DFT results

We ran r2SCAN+rVV10 on K₃Ga₂Sb₂ (Immm) and found that its absorption of a small sphere in water (400 to 700 nm) is 7.0 μm²/μm³ and its absorption of a small sphere in water (700 to 1350 nm) is 1.6 μm²/μm³.
When Cu₄AgSn (F4̄3m) is calculated with r²SCAN, the permittivity at 633 nm (ε1) is -15 and the permittivity at 633 nm (ε2) is 22.
When GeSb₄S₇ (P3̄m1) is calculated with r2SCAN+rVV10, the elastic constant (C11) is 104 GPa, the elastic constant (C12) is 30.6 GPa, the elastic constant (C13) is 19.2 GPa, the elastic constant (C33) is 41.3 GPa, the elastic constant (C44) is 19.1 GPa and the elastic constant (C14) is 8.4 GPa.
We ran r²SCAN on LaPdAuSn (P-6m2) and found that its states at the Fermi level is 0.51 per eV per atom.